Crystal, Space group, Method, Remark, Electron effective mass m* [m₀]
CdBeSSe, Pmn21, DFT-r2SCAN, -, 0.24
HgZn5Se2Te4, P3m1, DFT (LDA), doubtful: the gap is so narrow that the bands may be inverted, 0.05
InPS2Se2, P1, DFT-PBEsol, doubtful, 1.13
CdZrO3 (cadmium zirconate), Pnma, DFT-r2SCAN, -, 0.37
francium potassium silver telluride FrKAg2Te2, P-3m1, DFT-HSE06, -, 0.13
Ca2CdZn2Te5, I-4m2, DFT-HSE06, -, 0.18
lithium rubidium sodium sulfide LiRbNa2S2, P4mm, SOGGA11, -, 0.58
scandium aluminum nitride ScAl5N6, P-4m2, DFT-r2SCAN, -, 0.57